Simulation summary

Li3(CN2)(OCN) in P3m1 | HSE06 | theoretical least direct gap: 4.10 eV
Ca6WMoO12 in R-3 | r2SCAN | theoretical least direct gap: 3.12 eV